Simulation summary

hexagonal GaN, S replacing N complexed with B replacing Ga, charge +1, Cs symmetry, local vibrational mode: the 4th highest of 8, mainly a stretch of S-B, in a phonon gap | r²SCAN (remark: its lab check passed, but had no case like this) | vibrational frequency in the harmonic approximation: 458 1/cm | harmonic vibrational frequency with the defect's ¹¹B replaced by ¹⁰B: 467 1/cm